Q: What does transition-state theory on r2SCAN+rVV10 give for a lone Cu adatom on stepped Re(0001) at the B step (triangular microfacet) (remark: this method missed its lab check on barriers; only a scale, as the barrier is under 3 kT)?
A: The single-path rate of terrace migration by hopping at 400 °C is 1.4e+11 s⁻¹.

Q: What does HSE06 give for oxygen-vacancy–sulfur complex near the interface of an amorphous HfO₂ film on amorphous SiO₂ (1.2 Å into the amorphous HfO2 from interface 1) (remark: one site in one model)?
A: The net spin magnetic moment in charge state +3 is 1 μ_B, the minimum bond length at the S atom (S–O bond), charge state +3 is 1.562 Å, the q_IAO(S), charge state +3 is 0.53 e and the highest Hirshfeld atomic spin density, on S, q = +3 is 0.61 μ_B.